{"compound": "LaAu2Zn", "space_group": "Pnma, #62", "method": "r²SCAN", "quadrupole coupling size (Au) [MHz]": 272, "highest NQR line (Au) [MHz]": 137}
{"compound": "LaIrSb2", "space_group": "Cmmm", "method": "r2SCAN+rVV10", "quadrupole coupling size (Ir) [MHz]": 735, "highest NQR line (Ir) [MHz]": 377}
{"compound": "BaAuIn2Si", "space_group": "I4mm, #107", "method": "r²SCAN", "quadrupole coupling size (Au) [MHz]": 205, "highest NQR line (Au) [MHz]": 103}
{"compound": "Li2HgO2", "space_group": "I4/mmm, #139", "method": "r²SCAN", "quadrupole coupling size (Hg) [MHz]": 705, "highest NQR line (Hg) [MHz]": 353}
{"compound": "Ca2Au2Al", "space_group": "C2/c, #15", "method": "r²SCAN", "quadrupole coupling size (Au) [MHz]": 354, "highest NQR line (Au) [MHz]": 177}
{"compound": "RbIr2F11", "space_group": "Ibam, #72", "method": "r²SCAN", "quadrupole coupling size (Ir) [MHz]": 41.5, "highest NQR line (Ir) [MHz]": 20.9}
{"compound": "Sr2Rh4AuSb3", "space_group": "P-4m2, #115", "method": "r²SCAN", "quadrupole coupling size (Au) [MHz]": 58.7, "highest NQR line (Au) [MHz]": 29.3}
{"compound": "Cs2HgPdF6", "space_group": "I4/mmm, #139", "method": "r²SCAN", "quadrupole coupling size (Hg) [MHz]": 362, "highest NQR line (Hg) [MHz]": 181}
{"compound": "Sc3MgIr2", "space_group": "P4/mmm, #123", "method": "r²SCAN", "quadrupole coupling size (Ir) [MHz]": 157, "highest NQR line (Ir) [MHz]": 78.3}
{"compound": "Ba2Ni2In", "space_group": "C2/m", "method": "r2SCAN+rVV10", "quadrupole coupling size (Ni) [MHz]": 17.5, "highest NQR line (Ni) [MHz]": 8.76, "field gradient Vzz (In) [×10²¹ V/m²]": 21.0, "field gradient's asymmetry (In)": 0.00, "quadrupole coupling size (In) [MHz]": 392, "highest NQR line (In) [MHz]": 65.3}
{"compound": "BaAuGe3", "space_group": "I4mm, #107", "method": "r²SCAN", "quadrupole coupling size (Au) [MHz]": 36.4, "highest NQR line (Au) [MHz]": 18.2}
{"compound": "BaAuGeTe3", "space_group": "P21/m, #11", "method": "r2SCAN+rVV10", "quadrupole coupling size (Au) [MHz]": 119, "highest NQR line (Au) [MHz]": 67.0}
{"compound": "MnAu2Zn6", "space_group": "C2/m", "method": "r²SCAN", "quadrupole coupling size (Au) [MHz]": 93.6, "highest NQR line (Au) [MHz]": 49.9}
{"compound": "Pa2MgIr2", "space_group": "P4/mbm, #127", "method": "r²SCAN", "quadrupole coupling size (Ir) [MHz]": 542, "highest NQR line (Ir) [MHz]": 294}
{"compound": "Ba8ZnGa2", "space_group": "C2/m", "method": "r²SCAN", "quadrupole coupling size (Ga) [MHz]": 17.1, "highest NQR line (Ga) [MHz]": 9.05}
{"compound": "MgPt4CuAl2", "space_group": "R-3m", "method": "r²SCAN", "quadrupole coupling size (Cu) [MHz]": 0.282, "highest NQR line (Cu) [MHz]": 0.141}
{"compound": "LaIrBN", "space_group": "P4/nmm, #129", "method": "r²SCAN", "quadrupole coupling size (Ir) [MHz]": 1085, "highest NQR line (Ir) [MHz]": 542, "field gradient Vzz (B) [×10²¹ V/m²]": -1.17, "quadrupole coupling size (B) [MHz]": 1.15, "highest NQR line (B) [MHz]": 0.576}
{"compound": "C10H8Cl2HgN2S2", "space_group": "C2/c", "method": "r2SCAN+rVV10", "quadrupole coupling size (Hg) [MHz]": 299, "highest NQR line (Hg) [MHz]": 151}
{"compound": "EuAuCd", "space_group": "Pnma", "method": "r²SCAN", "quadrupole coupling size (Au) [MHz]": 283, "highest NQR line (Au) [MHz]": 154}
{"compound": "BaSr4Ir", "space_group": "C2/m, #12", "method": "r²SCAN", "quadrupole coupling size (Ir) [MHz]": 222, "highest NQR line (Ir) [MHz]": 112}
{"compound": "Ni2IrGa", "space_group": "P4/mmm, #123", "method": "r²SCAN", "quadrupole coupling size (Ir) [MHz]": 365, "highest NQR line (Ir) [MHz]": 183}
{"compound": "TiTa5Ir2", "space_group": "P-4m2", "method": "r²SCAN", "quadrupole coupling size (Ir) [MHz]": 74.1, "highest NQR line (Ir) [MHz]": 41.1}
{"compound": "Sr2HfPt4Ga3", "space_group": "P-4m2, #115", "method": "r²SCAN", "quadrupole coupling size (Hf) [MHz]": 783, "highest NQR line (Hf) [MHz]": 168}
{"compound": "MgPtIrO6", "space_group": "P-31c, #163", "method": "r²SCAN", "quadrupole coupling size (Ir) [MHz]": 128, "highest NQR line (Ir) [MHz]": 63.9}